Within TASK, rhombohedral La2Te2S (space group R-3m, no. 166) (+1.5% (0001) biaxial strain) is found to have a me* of 0.78 m₀.
Within DFT (r2SCAN), Al4P3As (space group R3m) (on the lattice of Ga4P3As) is found to have a me* of 0.32 m₀.
Within DFT (PBEsol), rhombohedral B6Sb (space group R-3m, no. 166) is found to have a me* of 0.22 m₀.
monoclinic Pd2TeSeO6 (space group Cm, no. 8) (uniaxial ε_[010] = +2%, ε⊥ = 0) was studied in rVV10 (remark: doubtful), where its me* equals 1.05 m₀.